Calculated properties

- Ga5PAs3Sb (No. 160): r²SCAN0 computed electronic band gap 1.36 eV
- fct CoPt, +2.4% uniaxial strain along [110]: GGA-PBEsol lowest optical phonon frequency at Γ (imaginary shown as negative) 147.8 cm⁻¹
- La4N2S2Se (C2/m): HSE ΔHf -2.07 eV/atom
- B19 MoRh, +2.4% uniaxial strain along [010]: GGA-PBEsol volume per atom 14.4 Å³/atom
- WAlB MAB phase: HSE volume per atom 11.5 Å³/atom
- SnGeSe4 (No. 5): HSE volume per atom 31.0 Å³/atom
- CaAl2C2 (P-3m1), -1.2% biaxial strain in the (0001) plane: r²SCAN lattice strain Δd/d0 of the (0001) planes 0.442 %
- In5Ga2P5As2 (No. 160), -1.5% biaxial strain in the (0001) plane: GGA-PBEsol energy difference ΔE with respect to the unstrained lattice 4.929 meV per atom, average in-plane normal stress (+ tensile, − compressive) -2.181 GPa
- CuPt-ordered GaAlAs2, -0.75% biaxial strain in the (0001) plane: r²SCAN lattice constant a 3.982 Å, c 19.71 Å, D_calc 4.537 g/cm^3, mean NN distance 2.444 Å, shortest As–neighbor distance in the first coordination shell 2.441 Å, maximum first-shell As–neighbour separation r_max 2.457 Å
- Ca3AgGa2 (No. 123): HSE near-Fermi-level density of states (DOS, window half-width ≈ 0.2 eV) 0.414 states/eV per atom
- LiSe8 (No. 12): DFT-LDA near-Fermi-level density of states (DOS, window half-width ≈ 0.4 eV) 0.292 states/eV per atom
- Sr6Ca2N4Se (No. 160), +1.6% biaxial strain in the (0001) plane: HSE lowest optical phonon frequency at Γ (imaginary shown as negative) 65.28 cm⁻¹
- Cd2YPO6 (No. 148): GGA-PBEsol (remark: without LO-TO splitting) top zone-centre optical mode 785 cm⁻¹
- SrAlInSnO6 (No. 146), +1% biaxial strain in the (11-20) plane: GGA-PBEsol lowest optical phonon frequency at Γ (imaginary shown as negative) 98.02 cm⁻¹, mean electronic dielectric constant ε∞ 3.484, mean long-wavelength refractive index 1.867
- HfNbCr4 (No. 216): DFT-LDA volume per atom 13.5 Å³/atom
- HfPd2Al (No. 194): PET-MAD-S 1.6 (machine-learned potential) volume per atom 16.7 Å³/atom